Computed values

According to r²SCAN+D3(BJ), BaSe in P6_3/mmc (at 0.5 GPa, started as P63/mmc) has a calculated minimum direct band gap of 2.301 eV. Experiment gives BaSe (NaCl structure, Fm-3m) at ambient pressure a smallest direct gap of 3.66 eV (2 K, at X). At the PBE+D3 level, GeSiO4 in P2_1 shows a calculated band gap of 4.04 eV. According to GGA-PBE, TaNbSe3 in P2_1/m (-1.5% uniaxial strain along [010]) has an a of 6.667 Å, a lattice constant b of 3.382 Å, a c-axis length of 9.301 Å, a density of 8.338 g/cm³, a mean nearest-neighbor separation of 2.584 Å and a minimum distance from Ta to its nearest neighbors of 2.534 Å. At the WC level, Cd4SeTe3 in Pmm2 (-3% biaxial strain in the (100) plane) shows a calculated band gap of 0.40 eV. According to GGA-PBE, orthorhombic NiSi in Pnma (-1% biaxial strain in the (001) plane) has a near-Fermi-level density of states (DOS, window half-width ≈ 0.2 eV) of 0.299 states/eV per atom, a ΔE vs. the undeformed cell of 2.330 meV atom⁻¹ and a mean biaxial stress (tension positive) of -2.847 GPa. At the r2SCAN meta-GGA level, Cu2ZnSnO4 in P-3m1 (at 8 GPa) shows a near-Fermi-level density of states (DOS, window half-width ≈ 0.2 eV) of 0.324 states/eV per atom, a spin polarisation near the Fermi level of -66.47 % and a highest spin magnetic moment among all atomic sites of 0.180 μB. At the PET-OMat-S (machine-learned potential) level, MnCoC2O6 in R-3 (remark: not the ground state) shows a C44 of 42.31 GPa. According to GGA-PBE, CuCo2S4 in Fd-3m (+0.8% biaxial strain in the (001) plane) has a near-Fermi-level density of states (DOS, window half-width ≈ 0.4 eV) of 0.493 states/eV per atom, a ΔE vs. the undeformed cell of 1.104 meV atom⁻¹ and a mean biaxial stress (tension positive) of 1.456 GPa. According to EAM (force field), PtCuAl in P3m1 (at 9 GPa) (remark: doubtful: it relaxed to a cell whose proportions differ from the given one's by over 8%) has a min. optical phonon freq. at Γ (imag. as negative) of 82.53 cm-1. At the GGA-PBEsol level, MgO in Fm-3m shows an average high-frequency dielectric constant of 3.246. When it is measured, the electronic permittivity is 2.964 (cubic). At the GGA-PBE level, CoPtNi2Al4 in I4/mmm shows an a of 5.934 Å, a c-axis length of 5.809 Å, a density of 7.782 g/cm³, a mean nearest-neighbor separation of 2.552 Å, a minimum distance from Co to its nearest neighbors of 2.552 Å and a longest Co bond length in the first coordination shell of 2.552 Å. According to GGA-PBE, B3 AlSb (remark: doubtful) has a static εr of 13.5. When it is measured, the static permittivity is 11.21 (300 K, from infrared measurement). According to SevenNet-l3i5 (machine-learned potential), Sc2ZnPb in P4/mmm (remark: without LO-TO splitting) has a highest phonon wavenumber at q = 0 (without LO–TO splitting) of 162 cm-1. At the PBE+U level, Sr4Y2Fe2O9 in Fmmm shows a magnetic moment per atom of 0.00 μ_B/atom. At the DFT-LDA level, SbFeO2F2 in C2/c (+2% biaxial strain in the (100) plane) (remark: doubtful: the k-points may have missed a band edge, or a crossing of bands) shows a hole conductivity effective mass (directional harmonic mean) of 1.327 m_e. At the SevenNet-0 (machine-learned potential) level, Fe2Co3Ag3 in P4mm (-1.2% uniaxial strain along [100]) shows a ΔE vs. the undeformed cell of 0.344 meV atom⁻¹ and a uniaxial normal stress (compression negative) of -0.648 GPa.